Crystal, Theory, Remark, Result
the reaction CH2CHCHCO* → CHCHCHCO* + H* on Rh(111), RPBE//rev-vdW-DF2, -, activation energy from the adsorbed reactant 0.71 eV; transition-state energy referenced to the vapor-phase reactant -0.73 eV
elementary step CF3CHO* + * → CF3CO* + H* on Ru(0001), r2SCAN+rVV10//rev-vdW-DF2, the same calculation in rev-vdW-DF2 missed its lab check, activation energy from the adsorbed reactant 0.25 eV; transition-state energy referenced to the vapor-phase reactant -1.69 eV
decomposition of adsorbed MoO2(CH3)I to adsorbed MoO2I and adsorbed CH3 on the Mo(110) surface, optB88-vdW//rev-vdW-DF2, "the same calculation in rev-vdW-DF2 missed its lab check; the barrier may be too low, as DFT didn't follow the whole path", activation energy from the adsorbed reactant 0.31 eV
elementary step H2O* + * → OH* + H* on Ir(111), optB88-vdW//rev-vdW-DF2, the same calculation in rev-vdW-DF2 missed its lab check, activation energy from the adsorbed reactant 0.81 eV; transition-state energy referenced to the vapor-phase reactant 0.28 eV
the reaction MoOBr2* → MoOBr* + Br* on Si-terminated hexagonal MoSi2(10-11), RPBE//rev-vdW-DF2, -, activation energy from the adsorbed reactant 0.77 eV